Simulation summary

formula & space group & theory & remark & result \\
\hline
triclinic C$_{14}$H$_{23}$NO$_2$ & #2 & r2SCAN+rVV10 & - & C 2p PDOS per atom integrated over occupied states 2.9; barycentre of the filled part of the C 2p band referenced to the valence band edge E$_v$ -4.26 eV; H 1s PDOS per atom integrated over occupied states 0.7; barycentre of the filled part of the H 1s band referenced to the valence band edge E$_v$ -4.93 eV; O 2p PDOS per atom integrated over occupied states 4.7; barycentre of the filled part of the O 2p band referenced to the valence band edge E$_v$ -2.41 eV \\
monoclinic C$_{11}$H$_{11}$ClO$_3$ & #4 & r2SCAN+rVV10 & - & mean atoms-in-molecules (AIM) basin volume for C 10.0 Å^3; mean atoms-in-molecules (AIM) basin volume for H 6.2 Å^3; mean atoms-in-molecules (AIM) basin volume for O 15.8 Å^3; mean atoms-in-molecules (AIM) basin volume for Cl 28.3 Å^3 \\
orthorhombic Sr$_4$SnBiO & #63 & HSE & - & calculated bandgap energy 0.00 eV \\
orthorhombic Cs$_2$VCl$_3$F & #71 & r2SCAN+U+rVV10 & - & V/N 27.3 Å3/atom \\
monoclinic Rb$_3$Na$_2$IrO$_6$ & #12 & r²SCAN & - & average partial charge on rubidium by Bader partitioning 0.83 e; average partial charge on sodium by Bader partitioning 0.88 e; average partial charge on iridium by Bader partitioning 2.39 e; average partial charge on oxygen by Bader partitioning -1.10 e \\
X2-Er$_2$SiO$_5$ & - & HSE & 4f levels left out & calculated minimum vertical gap between the valence and conduction bands 6.45 eV \\
C16H16N2 & Cc & r2SCAN with spin–orbit coupling & - & magnitude of the valence-band spin splitting 0.00 meV; energy separation of the spin-split conduction bands 0.00 meV \\
orthorhombic ZrNiSi$_2$ & #63 & r²SCAN & - & ρλ product along the least favorable axis 53.4 ×10⁻¹⁶ Ω m² \\